First-principles data

ScTiFe4 (F-43m) was studied in DFT (r2SCAN), where its logarithmic derivative of the magnetic moment with respect to volume equals 0.98 and its inverse volume compressibility equals 133 GPa.